cubic perovskite SrNbO₃, external pressure of 5 GPa by DFT (PBEsol) (remark: doubtful) → density of states within about 0.2 eV of the Fermi energy 0.228 states/eV per atom
Hf4ZrN5 (R-3m), at 9 GPa by DFT (PBE) → density of states within about 0.2 eV of the Fermi energy 0.292 states/eV per atom
CoCu3Al5 (P2/m), at 6 GPa by DFT (PBEsol) → density of states within about 0.2 eV of the Fermi energy 0.429 states/eV per atom, electron spin polarization in an energy window around EF -3.30 %
Sr₂HfRuO₆ (C2/m, No. 12) by MS2 → density of states within about 0.2 eV of the Fermi energy 0.213 states/eV per atom, electron spin polarization in an energy window around EF -99.75 %, largest on-site spin moment 1.435 Bohr magnetons